First-principles data

r2SCAN meta-GGA run on Sr2Mn2OSe2F2 [I4/mmm] finished: me* = 0.83 m₀
TASK run on Pb6S5Se [P-3m1] (remark: doubtful) finished: me* = 0.21 m₀
r2SCAN meta-GGA run on Cs1 F6 Fe1 [R-3m] (remark: doubtful) finished: me* = 6.63 m₀
r2SCAN meta-GGA run on Ba2 Ge1 O6 Si1 [P21] finished: me* = 0.44 m₀
AK13 run on Be1 S3 Zn2 [P3m1] finished: me* = 0.36 m₀
r2SCAN meta-GGA run on Cd3 Mg3 S5 Se1 [P3m1] finished: me* = 0.24 m₀
LDA+U run on Ca2 Cl1 Cu1 O2 [R-3m] finished: me* = 0.68 m₀
mBJ run on Be1 Ge1 Hg1 Se4 [I-4] finished: me* = 0.18 m₀
r2SCAN+D3(BJ) run on Ag2 In2 Se3 Te1 [C2] finished: me* = 0.06 m₀
HISS run on Ag2 Cu2 S4 Ti1 [I-42m] finished: me* = 0.95 m₀
r2SCAN meta-GGA run on Ba2 H7 Re1 [Cm] finished: me* = 0.88 m₀
rev-vdW-DF2 run on Ba4 Br1 I1 P2 [P2/m] (remark: doubtful) finished: me* = 0.48 m₀
AM05 run on Hf1 Mg1 O3 [R-3] finished: me* = 1.95 m₀
rev-vdW-DF2 run on Bi1 Br3 Cd1 Cl3 Rb1 [P1] (remark: doubtful) finished: me* = 0.98 m₀
DFT-LDA run on Ba1 Ca1 O8 W2 [I-4] (remark: doubtful) finished: me* = 1.86 m₀
optB88-vdW run on Ca2SiSe5 [Cm] finished: me* = 0.19 m₀